Simulation summary

crystal & space group & system & method & heat of solution of boron on the carbon sublattice [eV] & heat of solution of boron on the carbon sublattice at the solubility limit [eV] & B_C defect relaxation volume ΔV_rel [Å3] \\
\hline
C₂TiV & R3̄m & dilute B dopant & DFT-r2SCAN & 0.55 & 1.24 & 1.8 \\
AlC₃Nb₄ MAX phase & - & dilute B dopant & DFT-r2SCAN & -1.12 & 0.13 & 1.3 \\
TaNb4C4 & I4/m & dilute B solute & DFT-r2SCAN & -0.66 & 0.47 & 2.4 \\
CTa₃ & R3̄m & dilute B dopant & DFT-r2SCAN & -1.48 & 0.38 & 1.6 \\
Al₃C₅Hf₃ & P6₃/mmc & dilute B dopant & DFT-r2SCAN & -0.17 & 0.61 & 3.3 \\
Ta5NbC4 & C2/m & dilute B solute & DFT-r2SCAN & -0.56 & 0.57 & 2.0 \\